{"formula": "Ni3ZnC", "sg": "No. 221", "xc": "r2SCAN meta-GGA", "remark": "has imaginary modes", "most imaginary phonon frequency [cm-1]": -47, "highest phonon frequency [cm-1]": 736}
{"formula": "Cs3Bi", "sg": "No. 225", "xc": "r2SCAN+rVV10", "remark": "has imaginary modes", "most imaginary phonon frequency [cm-1]": -16, "highest phonon frequency [cm-1]": 74, "highest longitudinal phonon frequency at gamma [cm-1]": 74}
{"formula": "Zn2SnTa2O8", "sg": "No. 15", "xc": "r2SCAN meta-GGA", "remark": "has imaginary modes", "most imaginary phonon frequency [cm-1]": -51, "highest phonon frequency [cm-1]": 799, "highest longitudinal phonon frequency at gamma [cm-1]": 799}
{"formula": "Pb2GeI6", "sg": "R-3m", "xc": "r2SCAN+rVV10", "remark": "has imaginary modes", "most imaginary phonon frequency [cm-1]": -41, "highest phonon frequency [cm-1]": 167, "highest longitudinal phonon frequency at gamma [cm-1]": 167}
{"formula": "Sr2Co2O5", "sg": "Cm", "xc": "r2SCAN+U", "remark": "has imaginary modes", "most imaginary phonon frequency [cm-1]": -59, "highest phonon frequency [cm-1]": 783, "highest longitudinal phonon frequency at gamma [cm-1]": 783}
{"formula": "Mn3(P2O7)2", "sg": "No. 2", "xc": "r2SCAN+U", "remark": "has imaginary modes", "most imaginary phonon frequency [cm-1]": -98}
{"formula": "AgSeS2O8", "sg": "No. 12", "xc": "r2SCAN+rVV10", "remark": "has imaginary modes", "most imaginary phonon frequency [cm-1]": -185, "highest phonon frequency [cm-1]": 1327}
{"formula": "Heusler Ni2CuSn", "xc": "r2SCAN meta-GGA", "remark": "has imaginary modes", "most imaginary phonon frequency [cm-1]": -23, "highest phonon frequency [cm-1]": 244}
{"formula": "BaRu3O9", "sg": "No. 11", "xc": "r2SCAN meta-GGA", "remark": "has imaginary modes", "most imaginary phonon frequency [cm-1]": -16}
{"formula": "LaIr3Ge2", "sg": "No. 191", "xc": "r2SCAN meta-GGA", "remark": "has imaginary modes", "most imaginary phonon frequency [cm-1]": -22, "highest phonon frequency [cm-1]": 299}
{"formula": "Sr(NO3)2", "sg": "No. 43", "xc": "r2SCAN meta-GGA", "remark": "has imaginary modes", "most imaginary phonon frequency [cm-1]": -18, "highest phonon frequency [cm-1]": 1547, "highest longitudinal phonon frequency at gamma [cm-1]": 1547}
{"formula": "lacunar spinel GaNb4Se8", "xc": "r2SCAN meta-GGA", "remark": "has imaginary modes", "most imaginary phonon frequency [cm-1]": -200, "highest phonon frequency [cm-1]": 296}
{"formula": "CuFeF6", "sg": "No. 225", "xc": "r2SCAN+U", "remark": "has imaginary modes", "most imaginary phonon frequency [cm-1]": -66, "highest phonon frequency [cm-1]": 637, "highest longitudinal phonon frequency at gamma [cm-1]": 615}
{"formula": "SrGa2GeO6", "sg": "No. 15", "xc": "r2SCAN meta-GGA", "remark": "has imaginary modes", "most imaginary phonon frequency [cm-1]": -36, "highest phonon frequency [cm-1]": 930, "highest longitudinal phonon frequency at gamma [cm-1]": 930}
{"formula": "HfO(SO4)", "sg": "No. 62", "xc": "r2SCAN meta-GGA", "remark": "has imaginary modes", "most imaginary phonon frequency [cm-1]": -64, "highest phonon frequency [cm-1]": 1285, "highest longitudinal phonon frequency at gamma [cm-1]": 1284}
{"formula": "SrLaAgTe3", "sg": "Cmcm", "xc": "r2SCAN+rVV10", "remark": "has imaginary modes", "most imaginary phonon frequency [cm-1]": -15, "highest phonon frequency [cm-1]": 164, "highest longitudinal phonon frequency at gamma [cm-1]": 164}
{"formula": "elpasolite Cs2NaYBr6", "sg": "Fm-3m", "xc": "r2SCAN+rVV10", "remark": "has imaginary modes", "most imaginary phonon frequency [cm-1]": -13, "highest phonon frequency [cm-1]": 237, "highest longitudinal phonon frequency at gamma [cm-1]": 237}
{"formula": "InVO4", "sg": "I41/amd", "xc": "r2SCAN meta-GGA", "remark": "has imaginary modes", "most imaginary phonon frequency [cm-1]": -22, "highest phonon frequency [cm-1]": 969, "highest longitudinal phonon frequency at gamma [cm-1]": 953}
{"formula": "C11b TaNi2", "xc": "r2SCAN meta-GGA", "remark": "has imaginary modes", "most imaginary phonon frequency [cm-1]": -10, "highest phonon frequency [cm-1]": 270}
{"formula": "B33 ZrPd", "xc": "r2SCAN meta-GGA", "remark": "has imaginary modes", "most imaginary phonon frequency [cm-1]": -17, "highest phonon frequency [cm-1]": 208}
{"formula": "Mg2VN3", "sg": "No. 15", "xc": "r2SCAN meta-GGA", "remark": "has imaginary modes", "most imaginary phonon frequency [cm-1]": -244, "highest phonon frequency [cm-1]": 873, "highest longitudinal phonon frequency at gamma [cm-1]": 873}
{"formula": "CaCu2O4", "sg": "No. 141", "xc": "r2SCAN meta-GGA", "remark": "has imaginary modes", "most imaginary phonon frequency [cm-1]": -63, "highest phonon frequency [cm-1]": 719, "highest longitudinal phonon frequency at gamma [cm-1]": 719}
{"formula": "La3Rh4Ge4", "sg": "No. 71", "xc": "r2SCAN meta-GGA", "remark": "has imaginary modes", "most imaginary phonon frequency [cm-1]": -21, "highest phonon frequency [cm-1]": 251}
{"formula": "Ag2CuMnF8", "sg": "No. 119", "xc": "r2SCAN+U", "remark": "has imaginary modes", "most imaginary phonon frequency [cm-1]": -101}